Q: What does GGA-PBEsol give for a thin (11-20)-oriented layer of TiCoAl<sub>2</sub> (thickness: approx. 8 Å, indexing: ordered cell, substitution: Ga for outermost Al)?
A: The mean nearest-neighbour distance is 2.470 Å, the out-of-plane distance between the outermost atoms is 7.017 Å and the nearest-neighbour distance from a substitution site to the rest of the slab is 2.449 Å.

Q: What does EV93 give for Sr<sub>2</sub>BiSbO<sub>6</sub> (R3, rhombohedral)?
A: The direction-averaged optical dielectric constant is 4.155, the orientationally averaged refractive index in the long-wavelength limit is 2.038 and the birefringence (n<sub>e</sub> − n<sub>o</sub>) is -0.180.